Q: What does HSE06 on r²SCAN geometries give for a Zn atom (bonded to 4 O at 1.95 to 2.03 Å) in a-InGaZnO<sub>4</sub> (low density, 5.24 g/cc) (quenched sample no. 5, free of defects) (remark: such values missed their lab check; a learned potential made the glass)?
A: The quadrupole coupling C_Q of ⁶⁷Zn is -13.6 MHz.